Calculated properties

Within PET-OMAD-S (machine-learned potential), Zn3InScO6 in R3m (+3% uniaxial strain along [11-20], other dimensions held) is found to have an energy relative to the unstrained cell of 7.787 meV/atom and a uniaxial stress, positive in tension of 6.491 GPa.

Within MACE-MPA-0 (machine-learned potential), Pb2ZrNbO6 in P4/mmm, #123 (-2.25% strain applied along the [001] axis) is found to have an energy relative to the unstrained cell of 5.291 meV/atom and a uniaxial stress, positive in tension of -5.458 GPa.